{"formula": "ordered ZnS0.2Se0.8", "sg": "I-4m2", "xc": "r2SCAN", "formation energy per atom [eV per atom]": -0.87}
{"formula": "TiSiC2", "sg": "Pmn2_1", "xc": "PET-OMAD-S (machine-learned potential)", "formation energy per atom [eV per atom]": -0.09}
{"formula": "Lu4PAsBiSb", "sg": "P2/m", "xc": "r2SCAN", "formation energy per atom [eV per atom]": -1.37}
{"formula": "Sn8Ni2AuPd", "sg": "I4/mmm", "xc": "PBEsol", "formation energy per atom [eV per atom]": -0.25}
{"formula": "ordered Mg0.75Cd0.25S", "sg": "Cmmm", "xc": "PBEsol", "formation energy per atom [eV per atom]": -1.24}
{"formula": "MnCuAgSiTe4", "sg": "I-4", "xc": "HSE06", "formation energy per atom [eV per atom]": -0.32}
{"formula": "sodium fluorotitanate", "sg": "P-31m", "xc": "AM05", "remark": "doubtful: it includes the strain energy of another functional's geometry", "formation energy per atom [eV per atom]": -3.13}
{"formula": "MoTiCN", "sg": "R-3m", "xc": "r2SCAN+SOC", "formation energy per atom [eV per atom]": -0.79}